First-principles data

Q: What does HISS give for a (101) slab of Sn2AlNb5 (I4/mcm) (t_film = 6.9 Å)?
A: The density of states within about 0.2 eV of the Fermi level is 0.532 states/eV per atom.

Task: estimate the HISS+SOC result for a (100) slab of Pt2La2Ca (P4/mbm) (t_film = 7.9 Å).
Answer: density of states within about 0.2 eV of the Fermi level 0.621 states/eV per atom

Task: estimate the DFT (r2SCAN) result for Sc3CAs (Cmcm).
Answer: density of states within about 0.2 eV of the Fermi level 0.703 states/eV per atom

Task: estimate the DFT (PBEsol) result for a (100) slab of PdV2 (P4/nmm) (t_film = 5.9 Å).
Answer: density of states within about 0.2 eV of the Fermi level 1.270 states/eV per atom, spin polarisation near the Fermi level -1.21 % and largest spin moment on one atom 1.083 μB

Q: What does HSE12 give for the (110) surface of LaCoPdP2 (P4/nmm) (6.2 Å film)?
A: The density of states within about 0.2 eV of the Fermi level is 0.323 states/eV per atom.

Q: What does r2SCAN+SOC give for a (100) slab of Hf2ScSi2 (P4/mbm) (t_film = 7.0 Å)?
A: The density of states within about 0.2 eV of the Fermi level is 0.928 states/eV per atom.

Q: What does HSE12 give for the (001) surface of Mg2Pd4Sn3 (C2/m) (9.1 Å film)?
A: The density of states within about 0.2 eV of the Fermi level is 0.546 states/eV per atom.

Task: estimate the hybrid DFT (HSE06) result for a (10-10) slab of In3Rh2Sc3 (P-62m) (t_film = 19.2 Å) (remark: doubtful).
Answer: density of states within about 0.2 eV of the Fermi level 0.455 states/eV per atom

Q: What does hybrid DFT (HSE06) give for a (010) slab of Bi3SeS3 (P21/m) (t_film = 9.6 Å)?
A: The density of states within about 0.2 eV of the Fermi level is 0.153 states/eV per atom.

Q: What does LDA (VWN) give for FeMnTa2 (Fm-3m)?
A: The density of states within about 0.2 eV of the Fermi level is 0.784 states/eV per atom, the mean Fermi velocity is 3.298 10⁵ m/s, the spin polarisation near the Fermi level is 59.96 % and the largest spin moment on one atom is 0.837 μB.

Task: estimate the DFT (r2SCAN) result for a (110) slab of Zn4FeSc5 (P4/mmm) (t_film = 9.1 Å).
Answer: density of states within about 0.2 eV of the Fermi level 0.796 states/eV per atom, spin polarisation near the Fermi level -33.68 % and largest spin moment on one atom 2.837 μB

Task: estimate the DFT (LDA) result for Sn5In2 (Immm).
Answer: density of states within about 0.2 eV of the Fermi level 0.502 states/eV per atom

Q: What does DFT (PBEsol) give for a (10-10) slab of CuNi (P63/mmc) (t_film = 4.3 Å)?
A: The density of states within about 0.2 eV of the Fermi level is 1.208 states/eV per atom, the spin polarisation near the Fermi level is -58.71 % and the largest spin moment on one atom is 0.476 μB.

Task: estimate the DFT (PBEsol) result for the (10-10) surface of Ti2C (P-3m1) (10.5 Å film).
Answer: density of states within about 0.2 eV of the Fermi level 1.070 states/eV per atom

Q: What does SOGGA give for a (100) slab of InGeTe3 (P21/m) (t_film = 11.1 Å)?
A: The density of states within about 0.2 eV of the Fermi level is 0.398 states/eV per atom.

Q: What does DFT (PBEsol) give for a (001) slab of CoCr3 (Cmcm) (t_film = 4.0 Å) (remark: doubtful)?
A: The density of states within about 0.2 eV of the Fermi level is 1.359 states/eV per atom, the spin polarisation near the Fermi level is 32.03 % and the largest spin moment on one atom is 1.347 μB.

Task: estimate the DFT (PBEsol) result for a (10-10) slab of InSc2N (P63/mmc) (t_film = 11.2 Å).
Answer: density of states within about 0.2 eV of the Fermi level 0.632 states/eV per atom

Task: estimate the SCAN+rVV10 result for a (010) film of HfIn2 (about 14 Å thick, with Al for the outermost In).
Answer: density of states within about 0.2 eV of the Fermi level 0.370 states/eV per atom

Q: What does DFT (r2SCAN) give for a (100) slab of Pd2Nb (I4/mmm) (t_film = 8.4 Å)?
A: The density of states within about 0.2 eV of the Fermi level is 0.799 states/eV per atom.

Q: What does DFT (PBEsol) give for the (10-11) surface of AlB2-type YB2 (P6/mmm) (20.5 Å film)?
A: The density of states within about 0.2 eV of the Fermi level is 0.326 states/eV per atom.

Task: estimate the DFT (LDA) result for a sheet of VSb3Se8 (R-3m) (2 layers) (remark: doubtful).
Answer: density of states within about 0.2 eV of the Fermi level 0.431 states/eV per atom and spin polarisation near the Fermi level 34.61 %

Q: What does rMS-RPBEl give for a (0001) slab of Mg4Ca3 (P63/m) (t_film = 13.6 Å)?
A: The density of states within about 0.2 eV of the Fermi level is 0.777 states/eV per atom.

Task: estimate the DFT (r2SCAN) result for a (010) slab of AlCuAg (P21/m) (t_film = 4.4 Å) (remark: doubtful).
Answer: density of states within about 0.2 eV of the Fermi level 0.551 states/eV per atom

Task: estimate the hybrid DFT (HSE06) result for a (10-10) slab of AlMgCa (P-62m) (t_film = 6.8 Å) (remark: doubtful).
Answer: density of states within about 0.2 eV of the Fermi level 0.632 states/eV per atom